Computed values

YCuS2 (space group #62)
functional: r2SCAN+rVV10
modulus of rigidity (G): 32 GPa
Young's modulus E: 85 GPa

Fe2VGa (space group Fm-3m)
functional: r2SCAN+rVV10
net spin moment: 0.00 μB per atom

LiCaMgSiN3 (space group #12)
functional: r2SCAN meta-GGA
formation energy: -1.20 eV per atom

Ca2Cd15Al2Si6O32 (space group #2)
functional: r2SCAN meta-GGA
formation energy: -2.16 eV per atom

Zn2NCl (space group #33)
functional: r2SCAN meta-GGA
hole self-trapping energy: 0.52 eV
energy of the self-trapped hole level above the valence band maximum: 1.15 eV

AcO (space group #164)
functional: r2SCAN+rVV10
formation energy: -2.97 eV per atom

PbTiI6 (space group #164)
functional: DD-r2SCANH with spin-orbit coupling
theoretical band gap: 3.12 eV

Cu2RhSiS4 (space group #121)
functional: HSE06 hybrid DFT
theoretical band gap: 0.95 eV

As7Cl3 (space group #147)
functional: G₀W₀@r2SCAN (with r2SCAN's spin-orbit coupling added)
theoretical lowest direct energy gap at the G0W0 level including spin–orbit interaction: 1.89 eV
theoretical G₀W₀+SOC gap difference Eg(direct) − Eg(fundamental): 0.43 eV

ScAlF6 (space group #225)
functional: PBE0
theoretical band gap: 10.00 eV

Y3Ge5Br (space group #119)
functional: r2SCAN+rVV10
mean atomic volume: 21.9 Å³ per atom

Ni2SiO4 (space group Pnma)
functional: r2SCAN+U+rVV10
mass per unit volume: 4.94 g cm⁻³
decomposition energy ΔEd (compound minus competing phases): 10 meV/atom
lab value: density = 4.917 g/cm³ (olivine, 298 K, X-ray diffraction)

Ge2V2O7 (space group #15), (1 1 -1) surface plane
functional: r2SCAN+U
E_surf: 0.73 J m⁻²

Y2Mn3Al9 (space group Cmcm), (010) surface
functional: r2SCAN meta-GGA
E_surf: 1.60 J m⁻²

Cs2AgLuCl6 (space group Fm-3m)
functional: r2SCAN+rVV10
hole self-trapping energy: 0.58 eV
energy of the self-trapped hole level above the valence band maximum: 1.41 eV

Co7Ge (space group #12)
functional: r2SCAN meta-GGA
formation energy: 0.00 eV per atom